DFT results

[r2SCAN with HSE06 band edges] 8H-SiC, C vacancy, Wyck. 2b, frac. coords. 1/3 2/3 0.22: E_CBM - E(2+/+) = 0.98 eV, E(+/0) - E_VBM = 1.91 eV, E_CBM - E(+/0) = 0.75 eV